First-principles data

A substitutional Si impurity at the Al site (SiAl) (site 1 of 2) in YScAl₂N₄ (space group No. 10) (1 in 8) was studied in DFT-LDA, where its lattice constant a equals 5.300 Å, its lattice constant b equals 3.074 Å, its lattice constant c equals 5.319 Å, its mean distance from the doped site to its 6 nearest neighbours equals 2.047 Å and its change in volume per atom equals -1.065 %.